First-principles data

We ran r2SCAN+rVV10 on O11Pb9Ti (No. 75) and found that its net moment is 0.0 μB/atom. We ran r2SCAN on a (130)-oriented surface of Bi2MoO6 (No. 64) and found that its ionization energy is 7.0 eV. We ran r2SCAN on Mg6MnO8 (No. 225) and found that its bulk modulus is 152 GPa, its shear modulus is 114 GPa and its Young's modulus is 274 GPa. When the (001) surface of Mn2Pd5Zn (Pbam) is calculated with r2SCAN, the surface energy is 1.6 J/m2. We ran PBEsol+DMFT at 600 K on Ir2O6Sc (No. 162) and found that its magnetic ions' share of the states at the poorer edge of the gap by DMFT, taken as 0 if there is no gap or a wide band sets it is 0.00 %. When LiH3As2O7 (P-1) is calculated with r2SCAN, the shear modulus is 9 GPa and the Young's modulus is 23 GPa. We ran AMSET (on r2SCAN's bands) on S3TaTl (No. 62) and found that its mobility of electrons in the cell is 10.8 cm²/(V s) and its mobility of holes in the cell is 8.0 cm²/(V s). We ran r2SCAN on Au2Sc2Sn (No. 127) and found that its net moment is 0.0 μB/atom. When a (123)-oriented surface of Be2GeP4Si (No. 82) is calculated with r2SCAN (remark: may be polar), the surface energy is 1.3 J/m2. We ran r2SCAN on a (102)-oriented surface of ramsdellite O2Ti (No. 62) and found that its surface energy is 0.7 J/m2. Experimentally, O2Ti (rutile, P42/mnm) has a mean surface energy of 2.2 J/m² (surface enthalpy). We ran r2SCAN+rVV10 on AlCdGaS4 (No. 82) and found that its volume is 22 Å³/atom. When KNi4Sb12 (No. 204) is calculated with r2SCAN, the volume is 23 Å³/atom.